Calculated properties

Crystal & Symmetry & Case & Theory & Remark & Result \\
\hline
gas-phase ion-pair dissociation e⁻ + AsF₂Br → AsF₂⁺ + Br⁻ + e⁻ & - & - & B2GP-PLYP-D3(BJ)//ωB97X-D3(BJ) & not checked against measurements & thermochemical reaction threshold ΔE(0 K) 8.63 eV \\
sapphire (Al₂O₃) & - & Fe interstitial defect (Feᵢ), charge -1, spin 1/2, about C1 symmetry, nucleus: O with 3 Al at 1.82 to 1.89 Å and 1 Fe at 1.86 Å, 1.86 Å from the atom with the most spin & HSE06 & this charge is never the stable one & ¹⁷O A_iso 32.9 MHz; axial component of the ¹⁷O hyperfine tensor, (A∥ − A_iso)/2 7.71 MHz; ¹⁷O nuclear quadrupole coupling e²Qq/h 2.55 MHz; asymmetry parameter of the electric-field-gradient (EFG) tensor 0.53; spin density integrated over the atom's Voronoi cell -0.017 electrons; Ns↑ − Ns↓ in the atom's PAW sphere -0.004 electrons \\
porous methylated silica glass (SiCOH) containing two CH3 groups per three Si (modeled by Si₂₇C₁₈O₄₅H₅₄) & - & one Cl2 molecule, in the limiting constriction of one cell, whose centre lies 3.03 Å from the nearest atom of the undistorted network, shortest contact 2.64 Å for Cl···H & rev-vdW-DF2 on r2SCAN+rVV10 geometries & not checked against measurements; the glass is a bond-switching model; for the intact gas, which may also react with the glass; a lower path may be missing & permeation barrier (highest point on the lowest-barrier path through the glass, relative to the free gas) -0.30 eV; overall diffusion barrier along the optimal minimum-energy path (MEP) through the glass, referenced to the lowest-energy site 0.12 eV \\
a-InGaZnO₄ cooled at a rate of 3 × 10¹² K/s & - & O vacancy (charge +1; the missing O was bonded to 1 In, 1 Ga and 1 Zn; nearest metals In at 2.0 Å, Zn at 2.0 Å, Ga at 2.6 Å, Ga at 3.2 Å and In at 3.8 Å) & HSE06 on r2SCAN geometries & not checked against measurements; a learned potential made the glass; it may ionize in a larger cell; this form is never the stable one in HSE06 & standard deviation of the complete electron paramagnetic resonance line shape from hyperfine coupling to indium, gallium and hydrogen nuclei 592.8 mT; standard deviation σ of the entire In, Ga and H hyperfine pattern in ESR after removing the nucleus with the largest contribution 19.9 mT; participation ratio P of the spin distribution (~170-atom cell, whole cell = 1) 0.024 \\
gaseous La(OH)⁺ & - & doublet, cation of: hydroxolanthanum & ωB97X-D3(BJ) & - & ZPE 0.337 eV \\
hexagonal La₃TiSb₅ & P6₃/mcm, No. 193 & r²SCAN geometry & r2SCAN + Boltzmann transport with a constant mean free path & this method missed its lab check; without dispersion, so weakly bound layers or chains may lie too far apart; the mean Hall coefficient's sign depends on the scattering that is assumed; so anisotropic that a polycrystal's value can lie far from the mean & weak-field ordinary Hall coefficient at 295 K with the magnetic field along the a axis 7.58 ×10⁻¹⁰ m³/C; ordinary part of the weak-field Hall coefficient at 295 K for H//c (RH < 0 if electron-like) -16.9 ×10⁻¹⁰ m³/C; ordinary RH at 295 K (low-field limit, directional average, negative if electron-like) -0.587 ×10⁻¹⁰ m³/C \\
a-SiO₂ (4.1 OH/nm²) & - & (cyclopentadienyl)tris(dimethylamido)hafnium adsorbed on a full inhibitor layer of 1,2,4-triazole (bound by triazole + OH* → C2H2N3* + H2O; 3.4 per nm²), A = 1.45 nm², P = 10 Pa & transition-state theory on optB88-vdW//r2SCAN+rVV10 & not checked against measurements; one patch of a glass that a learned potential made; the slab has a lower form; with estimated vibrations & log₁₀ of the equilibrium fractional surface coverage of the undissociated molecule at 250 °C, reactions excluded -5.1 \\
gas-phase reaction of Ni(CO)₃ with HI giving the oxidative-addition product NiHI(CO)₃ & - & - & transition-state theory with Eckart tunneling on ωB97M-V//ωB97X-D3(BJ) & this method missed its lab check on rates; one step's saddle wasn't found in DFT; may be far slower at low pressure & decadic logarithm of the reaction rate constant in cm³ per molecule per second at 100 °C in the high-pressure limit -15.2; decadic logarithm of the reaction rate constant in cm³ per molecule per second at 200 °C in the high-pressure limit -14.8; decadic logarithm of the reaction rate constant in cm³ per molecule per second at 300 °C in the high-pressure limit -14.5; decadic logarithm of the reaction rate constant in cm³ per molecule per second at 400 °C in the high-pressure limit -14.2 \\
Sc(SH) → Sc + SH (gas phase) & - & - & PBE0-D3(BJ)//ωB97X-D3(BJ) & not checked against measurements; a ground state's spin is unsure & bond dissociation energy at 0 K 3.36 eV \\
hydrogen interstitial defect in amorphous In-Ga-Zn oxide of metal composition In:Ga:Zn = 2:2:1 & - & +1 charge state, OH with O bonded to Ga×2 (1.88/1.96 Å), d(H···O) = 1.85 Å to the next O & r²SCAN & a learned potential made the glass; this method's wavenumbers just missed their lab check & O-H stretching frequency in the harmonic approximation 3228 cm-1; O–H bond length 0.991 Å; Bader charge on H 0.62 e \\
amorphous 2:1:1 indium-gallium-zinc oxide & - & O atom (bonded to 2 In and 2 Ga; 3.39 Å from the defect) at an O vacancy holding one H (charge +1; as H on metal; the missing O was bonded to 1 In, 1 Ga and 1 Zn; nearest metals Zn at 1.7 Å, In at 2.1 Å, Ga at 2.5 Å, Ga at 3.0 Å and Zn at 3.6 Å) & HSE06 on r2SCAN geometries & such values missed their lab check; a learned potential made the glass; includes a lasting rearrangement of the glass & ¹⁷O NMR quadrupolar coupling parameter C_Q -3.13 MHz \\
amorphous HfO2 with 6.7 OH per nm² & - & C atom (in CH2O; bonded to 2 H and O, and to O of the surface) of reacted HCHO (turned into CH3O2 (with OH from the slab, on Hf)), coverage 0.84 per nm² & PBEsol ΔSCF on r2SCAN+rVV10 geometries & its lab check passed, but had no case like this; one small patch, and a learned potential made the glass; other products may be lower & C 1s XPS peak position on a binding-energy scale zeroed at the adsorbate-free surface's vacuum level and calibrated with one measured line 291.82 eV \\
TS3 structure on the aqueous-phase pathway for Si–Sn scission of Si(OH)₃-SnH₃ (a molecular model of SiGeSn) by the OH⁻ anion & - & 3 further explicit waters, etchant at 1 mol/L, associative path; at this point: H transfer & ωB97M-V/SMD//B3LYP-D4 & - & central Si atomic charge (IAO) 1.90 e; IAO-derived partial atomic charge on the Sn being displaced 0.22 e \\
dimer-reconstructed Si(100)-(2×1) surface with each dimer atom capped by one H & - & etch step (*Ge)2(*SiH)SiH + H2O2(g) → (*Ge)2SiH(OH) + *SiH(OH) (H2O2 breaking the Si-Si dimer bond; Ge in place of two of the site's Si neighbours), surface unit cell of 1.18 nm² & r2SCAN+rVV10 & this method missed its lab check on barriers; a higher saddle may lie on the way; a lower path may exist; its electronic state is in doubt; other bonds change too; the etchant has already bound at the start; the saddle covers only part of the step; the saddle may be that of another motion & activation energy of the reverse reaction 5.66 eV \\
cleavage of hydrogen from surface-bound SiH₂I, with SiHI and H both staying adsorbed, on NbSi₂(101̄2) terminated by silicon & - & - & harmonic transition-state theory on RPBE//rev-vdW-DF2 & a bond is so stretched that an adsorbate may be little more than its pieces; further bonds break past the saddle & base-10 logarithm of the forward reaction rate constant in s⁻¹ at 200 °C 11.7; base-10 logarithm of the forward reaction rate constant in s⁻¹ at 300 °C 11.9; base-10 logarithm of the forward reaction rate constant in s⁻¹ at 400 °C 12.1 \\
pristine TiN(100) & - & ordered monolayer of the phosphonic acid C8H19O3P (R-PO(OH)2 → RPO3* + H2, R = octyl) & BEEF-vdW on rev-vdW-DF2 geometries & this kind of calculation missed its lab check & SAM packing density with the lowest energy per adsorbate (3.2 vs 3.74 vs 4.48) 3.20 molecules/nm² \\
uncovered (110) face of tungsten & - & C atom (in C6H15NSi; bonded to 3 H and C; one of 3 alike) of reacted SiH3(NiPr2) (split into C6H16NSi (on W) and H (on W)), 0.88 nm⁻² coverage & RPBE ΔSCF on r2SCAN+rVV10 geometries & not checked against measurements; other products may be lower; the hole is probably overscreened in this small cell; a charge-transfer final state, so the main line may lie higher & work-function-corrected C 1s BE shift (adsorbate-free surface Φ added) relative to C bonded to 3 H and C in gas-phase SiH₃(NiPr₂) -0.38 eV \\
cubic Mo & Im3̄m, No. 229 & C interstitial at the (112) CTB & r²SCAN & - & carbon Bader net charge at the most energetically favourable site within the fault -1.56 e; shortest interatomic distance from C at its lowest-energy position in the fault 2.04 Å; QTAIM charge of C at a site remote from the fault -1.56 e; C nearest-neighbour distance far from the fault plane 1.955 Å; relaxation volume at a bulk-like site far from the fault plane 8.4 Å^3 \\
a parallel bilayer of MoS2 sliding from AbA BcB to AbA CaC stacking & - & under a vertical pressure of 8 GPa, sites lettered from the bottom, anions in capitals & r2SCAN+rVV10 & not checked against measurements & a (constrained to the monolayer lattice constant aML) 3.171 Å; shift in the vacuum electrostatic potential step, Δ(V_above − V_below) 276.8 mV; switchable 2D polarization (half the absolute change in out-of-plane dipole moment per unit area) 1.225 pC/m; sliding barrier ΔE 55.60 meV per unit cell; E_barrier/A for interlayer sliding 6.384 meV/Å²; maximum shear stress along the interlayer sliding path 1739 MPa \\
the fourth transition state in the aqueous cleavage of the Si-N bond of Si(NH2)2(OH)-NHSiH3 (a cluster model of silicon nitride) by acid hydrolysis with H3O⁺ & - & 3 further explicit waters, etchant at 1 mol/L, associative path; at this point: 2 H transfers & B3LYP-D4/C-PCM & - & silicon–nitrogen separation along the bond to the leaving group 1.887 Å; abs(ν_imag) 1327 cm-1 \\
cubic NiAl & Pm3̄m, No. 221 & Cl substituting for Ni (ClNi) & r2SCAN + defect scattering theory & not checked against measurements & dρ_0/dc (c → 0) 15.1 μΩ cm per at.% \\
[VOCl₂(OH)(H₂O)₂] species in an aqueous medium & - & singlet state, distorted octahedral geometry & B3LYP-D4/C-PCM with no outer waters & - & V–Cl bond length 2.312 Å; V–O bond length for the oxo ligand 1.565 Å; d(V–OH) 1.767 Å; r_min(V–O_water) 2.154 Å; greatest vanadium–oxygen bond length to an aqua ligand 2.357 Å \\
gas-phase dissociative ionization e⁻ + InF3(PMe3) → InF3⁺ + PMe3 + 2 e⁻ & - & - & r2SCAN-D4//ωB97X-D3(BJ) & not checked against measurements & thermochemical reaction threshold ΔE(0 K) 14.25 eV \\
gas-phase dissociative electron attachment e⁻ + RhCp(CO)(PF3) → Rh(CO)(PF3)⁻ + Cp & - & - & r2SCAN-D4//ωB97X-D3(BJ) & not checked against measurements & thermochemical reaction threshold ΔE(0 K) 1.41 eV \\